DFT results

Within r²SCAN+rVV10, a shorted capacitor of polar (Pca21) ZrO2 (001) between Al(110) electrodes (8 cation planes thick, fcc Al strained to fit the film, abrupt single-domain model, polarization counted from cubic fluorite, polarized from bottom to top, with one O moved from the film's outermost layer into the electrode at the top interface, one per 80 Å², neutral cell, planes counted from the interface that the polarization points away from) (remark: not checked against measurements; the electrode is strained by up to 6.5%; an electrode reconstructed) is found to have a mean cation Bader charge q_Bader in cation plane 7 of 2.65 e and a mean cation Bader charge q_Bader in cation plane 8 of 2.05 e.